Calculated properties

the reaction cyclo[CH(SiH)CHCHCHCH]* → cyclo[CH(Si)CHCHCHCH]* + H* on Si-terminated C54-TiSi2(111)
functional: harmonic transition-state theory on RPBE//rev-vdW-DF2
log10 of the forward rate coefficient in s⁻¹ at 200 °C: 7.9
log10 of the forward rate coefficient in s⁻¹ at 300 °C: 8.5
log10 of the forward rate coefficient in s⁻¹ at 400 °C: 8.9
log10 of the reverse rate coefficient in s⁻¹ per surface site at 300 °C, for unit coverages of the reacting species: 13.1

the reaction MoOCl4* → MoOCl3* + Cl* on Mo(110) precovered with 5.3 Cl per nm², 1.12 nm² cell
functional: harmonic transition-state theory on optB88-vdW//rev-vdW-DF2
remark: the same calculation in rev-vdW-DF2 missed its lab check on clean surfaces' barriers; the layer rearranges into a higher form than its reference, and a lower one may exist; it may split as it lands
log10 of the forward rate coefficient in s⁻¹ at 200 °C: 8.9
log10 of the forward rate coefficient in s⁻¹ at 300 °C: 9.5
log10 of the forward rate coefficient in s⁻¹ at 400 °C: 10.0
log10 of the reverse rate coefficient in s⁻¹ per surface site at 300 °C, for unit coverages of the reacting species: 4.3

reaction RhCl(CO)2* + AlCl3* → AlCl4* + Rh(CO)2* on the Al/Rh-terminated RhAl(110) surface
functional: harmonic transition-state theory on optB88-vdW//rev-vdW-DF2
remark: the same calculation in rev-vdW-DF2 missed its lab check on barriers; a lower path, on which other bonds change too, may exist; only an estimate, as no saddle converged
log10 of the forward rate coefficient in s⁻¹ per surface site at 200 °C, for unit coverages of the reactants: 11.5
log10 of the forward rate coefficient in s⁻¹ per surface site at 300 °C, for unit coverages of the reactants: 11.9
log10 of the forward rate coefficient in s⁻¹ per surface site at 400 °C, for unit coverages of the reactants: 12.1
log10 of the reverse rate coefficient in s⁻¹ per surface site at 300 °C, for unit coverages of the reacting species: 8.2

CH2C(CH)O* → CH2CO* + CH* on Ir(111)
functional: harmonic transition-state theory on r²SCAN+rVV10//rev-vdW-DF2
remark: the same calculation in rev-vdW-DF2 missed its lab check on barriers
log10 of the forward rate coefficient in s⁻¹ at 200 °C: 8.9
log10 of the forward rate coefficient in s⁻¹ at 300 °C: 9.6
log10 of the forward rate coefficient in s⁻¹ at 400 °C: 10.1
log10 of the reverse rate coefficient in s⁻¹ per surface site at 300 °C, for unit coverages of the reacting species: 1.3

reaction chd* → cyclo[CH2CHCHCHCHCH]* + H* on Ru/Si-terminated CsCl-type RuSi(110), chd: 1,3-cyclohexadiene
functional: harmonic transition-state theory on r²SCAN+rVV10//rev-vdW-DF2
remark: the same calculation in rev-vdW-DF2 missed its lab check on barriers
log10 of the forward rate coefficient in s⁻¹ at 200 °C: 4.8
log10 of the forward rate coefficient in s⁻¹ at 300 °C: 6.3
log10 of the forward rate coefficient in s⁻¹ at 400 °C: 7.3
log10 of the reverse rate coefficient in s⁻¹ per surface site at 300 °C, for unit coverages of the reacting species: 6.7
reactive sticking coefficient at 300 °C (log10): 0.0

surface decomposition of CH2C* to CHC* + H* on the Si termination of tetragonal-phase MoSi2(112)
functional: harmonic transition-state theory on optB88-vdW//rev-vdW-DF2
remark: the same calculation in rev-vdW-DF2 missed its lab check on barriers; the surface itself rearranges
log10 of the forward rate coefficient in s⁻¹ at 200 °C: -1.5
log10 of the forward rate coefficient in s⁻¹ at 300 °C: 1.1
log10 of the forward rate coefficient in s⁻¹ at 400 °C: 2.9

CH2CH* + O* -> CH2C* + OH* on Cu (111)
functional: harmonic transition-state theory on RPBE//rev-vdW-DF2
log10 of the forward rate coefficient in s⁻¹ per surface site at 200 °C, for unit coverages of the reactants: 4.6
log10 of the forward rate coefficient in s⁻¹ per surface site at 300 °C, for unit coverages of the reactants: 6.1
log10 of the forward rate coefficient in s⁻¹ per surface site at 400 °C, for unit coverages of the reactants: 7.2
log10 of the reverse rate coefficient in s⁻¹ per surface site at 300 °C, for unit coverages of the reacting species: 3.1

Ta(NH2)Br5(ads) → Ta(NH)Br5(ads) + H(ads) on ε-TaN(10-11) (N termination)
functional: harmonic transition-state theory on RPBE//rev-vdW-DF2
remark: a lower path, on which other bonds change too, may exist; the barrier may be far too high, as the path may not begin at the reactant's lowest pose
log10 of the forward rate coefficient in s⁻¹ at 200 °C: 2.9
log10 of the forward rate coefficient in s⁻¹ at 300 °C: 4.4
log10 of the forward rate coefficient in s⁻¹ at 400 °C: 5.4
log10 of the reverse rate coefficient in s⁻¹ per surface site at 300 °C, for unit coverages of the reacting species: -3.1

CH3NCH(a) → CH3N(a) + CH(a), Al3Sc(111), Al/Sc termination
functional: harmonic transition-state theory on r²SCAN+rVV10//rev-vdW-DF2
remark: the same calculation in rev-vdW-DF2 missed its lab check on barriers
log10 of the forward rate coefficient in s⁻¹ at 200 °C: 5.6
log10 of the forward rate coefficient in s⁻¹ at 300 °C: 6.9
log10 of the forward rate coefficient in s⁻¹ at 400 °C: 7.8
log10 of the reverse rate coefficient in s⁻¹ per surface site at 300 °C, for unit coverages of the reacting species: -0.7

surface reaction BHOC(CH3)(CHC(CH3)(O))_ads → acac_ads + BH_ads on Ru(10-15), acac: acetylacetonate
functional: harmonic transition-state theory on r²SCAN+rVV10//rev-vdW-DF2
remark: the same calculation in rev-vdW-DF2 missed its lab check on barriers
log10 of the forward rate coefficient in s⁻¹ at 200 °C: 7.6
log10 of the forward rate coefficient in s⁻¹ at 300 °C: 8.6
log10 of the forward rate coefficient in s⁻¹ at 400 °C: 9.3
log10 of the reverse rate coefficient in s⁻¹ per surface site at 300 °C, for unit coverages of the reacting species: 5.6

elementary step OSiO* → SiO* + O* on the Si-terminated (011) surface of MnP-type RhSi (axes b < a < c)
functional: harmonic transition-state theory on optB88-vdW//rev-vdW-DF2
remark: the same calculation in rev-vdW-DF2 missed its lab check on barriers
log10 of the forward rate coefficient in s⁻¹ at 200 °C: 0.6
log10 of the forward rate coefficient in s⁻¹ at 300 °C: 2.8
log10 of the forward rate coefficient in s⁻¹ at 400 °C: 4.4
log10 of the reverse rate coefficient in s⁻¹ per surface site at 300 °C, for unit coverages of the reacting species: 12.4

the reaction BN* → B* + N* on Si-terminated TaSi2(10-12)
functional: harmonic transition-state theory on rev-vdW-DF2
remark: this method missed its lab check on barriers
log10 of the forward rate coefficient in s⁻¹ at 200 °C: 3.9
log10 of the forward rate coefficient in s⁻¹ at 300 °C: 5.5
log10 of the forward rate coefficient in s⁻¹ at 400 °C: 6.6